* Cu(OAc) + OAc dissociation channel of the isolated Cu(OAc)₂ molecule: PBE0-D3(BJ)//ωB97X-D3(BJ) (remark: not checked against measurements) bond dissociation energy at 0 K 3.60 eV
* gas-phase dissociation InMe(OMe)2 → In(OMe)2 + CH3: B2GP-PLYP-D3(BJ)//ωB97X-D3(BJ) (remark: not checked against measurements) bond dissociation energy at 0 K 2.54 eV
* gas-phase dissociation Te(NMe2)(OH) → Te(OH) + NMe2: CCSD(T)//ωB97X-D3(BJ) (remark: not checked against measurements) bond dissociation energy at 0 K 2.05 eV
* the gas-phase dissociation LuMe3 → LuMe2 + CH3: B2GP-PLYP-D3(BJ)//ωB97X-D3(BJ) (remark: not checked against measurements) bond dissociation energy at 0 K 2.74 eV